Computed values

[r²SCAN] amorphous InGaZnO4 (cooled at 3 K/ps), In atom (bonded to 5 O; 3.39 Å from the defect) at an O vacancy holding one H (charge -1; as H on metal; the missing O was bonded to 3 Ga; nearest metals Ga at 1.9 Å, Ga at 2.4 Å, Ga at 2.5 Å, Ga at 2.7 Å and Zn at 3.4 Å) (remark: not checked against measurements; a learned potential made the glass; it may ionize in a larger cell; metals trap two of the electrons, and in HSE06 such forms are almost never as stable as charge +1; without the cell's charged background, about 0.2 eV higher per unit of positive charge; with the core hole its sign may differ): initial-state In 1s binding-energy shift (relative to its element's mean in the defect-free film) = -0.09 eV, initial-state In 1s binding-energy shift (relative to the same atom without the defect) = -0.09 eV